Simulation summary

derived from HSE06 and from an estimate of the branch point (r²SCAN+rVV10) predicts that tetragonal BaCdPF in P4/nmm has a shifted CNL position E<sub>CNL</sub> − E<sub>V</sub> of 0.28 eV.
derived from HSE06 and from an estimate of the branch point (r²SCAN+rVV10) gives Tl3Cd8In2Te5F11 in P-4m2 a shifted CNL position E<sub>CNL</sub> − E<sub>V</sub> of 0.24 eV.
derived from HSE06 and from an estimate of the branch point (r²SCAN+rVV10) predicts that Tl7CaCd12Te8F17 in Imm2 has a shifted CNL position E<sub>CNL</sub> − E<sub>V</sub> of 0.24 eV.
derived from HSE06 and from an estimate of the branch point (r²SCAN+rVV10) gives tetragonal Sr<sub>2</sub>CaCd<sub>2</sub>Sb<sub>2</sub>F<sub>4</sub> in I4/mmm a shifted CNL position E<sub>CNL</sub> − E<sub>V</sub> of -0.75 eV.